DFT-r2SCAN gives Na₂In₂SiS₆ [Cc] an elastic stiffness C11 of 41.2 GPa, an elastic stiffness C12 of 24.0 GPa, an elastic stiffness C13 of 19.4 GPa, an elastic stiffness C22 of 30.2 GPa, an elastic stiffness C23 of 13.3 GPa and an elastic stiffness C33 of 44.5 GPa. DFT-r2SCAN gives Ti₅Ru₆Sn [Immm] an elastic stiffness C11 of 381 GPa, an elastic stiffness C12 of 131 GPa, an elastic stiffness C13 of 173 GPa, an elastic stiffness C22 of 425 GPa, an elastic stiffness C23 of 128 GPa and an elastic stiffness C33 of 379 GPa. DFT-r2SCAN predicts that Y2RuIrGa [Imm2] has an elastic stiffness C44 of 18.9 GPa, an elastic stiffness C55 of 48.3 GPa and an elastic stiffness C66 of 45.8 GPa. r²SCAN+rVV10 gives C₇H₇Cl₂NO₂S [P1̄] an elastic stiffness C44 of 9.4 GPa, an elastic stiffness C55 of 7.3 GPa, an elastic stiffness C66 of 5.6 GPa, an elastic stiffness C14 of -1.2 GPa, an elastic stiffness C15 of -1.5 GPa and an elastic stiffness C16 of 2.6 GPa. r²SCAN+rVV10 predicts that C9H4OF4 [P1] has an elastic stiffness C44 of 10.6 GPa, an elastic stiffness C55 of 6.8 GPa, an elastic stiffness C66 of 9.4 GPa, an elastic stiffness C14 of -1.7 GPa, an elastic stiffness C15 of -1.2 GPa and an elastic stiffness C16 of 1.2 GPa. r²SCAN+U predicts that MnCr₂TiO₆ [R3] has an elastic stiffness C15 of 2.5 GPa. DFT-r2SCAN predicts that KTbCr2O8 [P212121] has an elastic stiffness C44 of 24.3 GPa, an elastic stiffness C55 of 19.9 GPa and an elastic stiffness C66 of 23.5 GPa. DFT-r2SCAN predicts that V₆GaAl₅ [Immm] has an elastic stiffness C11 of 174 GPa, an elastic stiffness C12 of 61.2 GPa, an elastic stiffness C13 of 64.3 GPa, an elastic stiffness C22 of 240 GPa, an elastic stiffness C23 of 110 GPa and an elastic stiffness C33 of 154 GPa.